Computed values

Formula & Case & Method & Remark & Areal density of contacts from the film's N to the electrode's V [per nm²] & Shortest length of contacts from the film's N to the electrode's V [Å] & Mean length of contacts from the film's N to the electrode's V [Å] & Areal density of contacts from the film's Ga to the electrode's V [per nm²] & Shortest length of contacts from the film's Ga to the electrode's V [Å] & Mean length of contacts from the film's Ga to the electrode's V [Å] \\
\hline
wurtzite GaN(0001) film sandwiched between V-terminated VN(111) electrodes under short-circuit conditions & 8 cation planes thick, rock-salt VN strained to fit the film, single domain, at the interface that the polarization points toward & r²SCAN+rVV10 & not checked against measurements; an interface reacted; the film reconstructed here & 9.8 & 1.89 & 1.94 & 21.2 & 2.51 & 2.92 \\